DFT results

VMo₂N₃ in P-6m2, hexagonal by PBEsol => volume 9.4 Å³ per atom